Calculated properties

r²SCAN predicts that Ba2AlGeP (P21/m) has a ρ_calc of 4.392 g cm⁻³, a mean nearest-neighbour distance of 2.776 Å, an a-axis length of 7.184 Å, a cell length b of 4.585 Å, a c lattice constant of 9.338 Å and a conventional-cell β of 94.95 degrees.
r²SCAN predicts that Li2YScS4 (P2/m) has a ρ_calc of 2.986 g cm⁻³, a mean nearest-neighbour distance of 2.642 Å, an a-axis length of 6.508 Å, a cell length b of 3.803 Å, a c lattice constant of 6.587 Å and a conventional-cell β of 109.7 degrees.
r²SCAN predicts that Sr2ScTaO6 (I4/m) has a ρ_calc of 6.305 g cm⁻³, a mean nearest-neighbour distance of 2.121 Å, an a-axis length of 5.667 Å, a c lattice constant of 8.155 Å and a mean distance d_avg of the 6 nearest atoms from the Ta site of 1.986 Å.
r²SCAN gives BeZnS2 (I-42d) a ρ_calc of 3.417 g cm⁻³, a mean nearest-neighbour distance of 2.173 Å, an a-axis length of 5.153 Å, a c lattice constant of 10.14 Å and a mean distance d_avg of the 2 nearest atoms from the S site of 2.123 Å.